Computed values

- Nb₅Ru₃ in #123: PET-OMAD-S (machine-learned potential) softest optical mode frequency at q = 0 (negative if unstable) 66.05 1/cm